## cubic Mg$_{3}$ZnO$_{4}$ (magnesium zinc oxide) (Pm$\bar{3}$m, No. 221)
r2SCAN meta-GGA results
electronic permittivity by r2SCAN: 3.42

## MgSn(BO3)2 (R-3)
r2SCAN meta-GGA results
electronic permittivity by r2SCAN: 3.17

## trigonal LiGaTi$_{2}$O$_{6}$ (lithium gallium titanium oxide) (P$\bar{3}$1m, No. 162)
r2SCAN meta-GGA results
electronic permittivity by r2SCAN: 5.44

## trigonal CuSi$_{2}$P$_{3}$ (P3$_{1}$, No. 144)
r2SCAN meta-GGA results
electronic permittivity by r2SCAN: 12.44

## monoclinic Ba$_{2}$Sr$_{2}$AsPH$_{2}$ (P2$_{1}$, No. 4)
r2SCAN meta-GGA results
electronic permittivity by r2SCAN: 6.29

## orthorhombic LiZnInAsP (Pmm2, No. 25)
r2SCAN meta-GGA results
electronic permittivity by r2SCAN: 10.55

## monoclinic Ca$_{2}$CrRe$_{2}$O$_{12}$ (calcium chromium rhenium oxide) (P2$_{1}$, No. 4)
r2SCAN meta-GGA results
electronic permittivity by r2SCAN: 2.79

## triclinic Ge$_{8}$Se$_{7}$S (P$\bar{1}$, No. 2)
r2SCAN meta-GGA results
electronic permittivity by r2SCAN: 12.39